DFT results

body-centered cubic Rb, at 4.5 GPa; r²SCAN; density of electronic states g(E) within roughly 0.2 eV on either side of the Fermi level: 0.898 states/eV per atom; mean Fermi velocity ⟨vF⟩: 6.062 10⁵ m/s; orientationally averaged unscreened plasma frequency: 4.212 eV; ρ × λ (directional average): 17.63 10⁻¹⁶ Ω m²; vs experiment: Rb (Im-3m) at ambient pressure: plasma energy 3.65 eV (from optical plasma edge, core polarisation neglected)
V3Ge (Pm-3n), on the lattice of V3Sn; LDA; density of electronic states g(E) within roughly 0.2 eV on either side of the Fermi level: 1.527 states/eV per atom
antiperovskite La3InN (Pm-3m); r²SCAN; density of electronic states g(E) within roughly 0.2 eV on either side of the Fermi level: 0.430 states/eV per atom; Hill shear modulus: 45.26 GPa; VRH Young's modulus: 111.5 GPa; elastic stiffness coefficient c11: 133.6 GPa; elastic stiffness coefficient c12: 37.41 GPa; elastic stiffness coefficient c44: 43.47 GPa
β-Sn (I41/amd), at 8 GPa; PW91; density of electronic states g(E) within roughly 0.2 eV on either side of the Fermi level: 0.433 states/eV per atom; mean Fermi velocity ⟨vF⟩: 13.58 10⁵ m/s; orientationally averaged unscreened plasma frequency: 9.532 eV; intraband plasma energy for polarisation parallel to the basal plane: 9.780 eV; c-axis Drude plasma frequency: 9.017 eV; ρ × λ (directional average): 8.009 10⁻¹⁶ Ω m²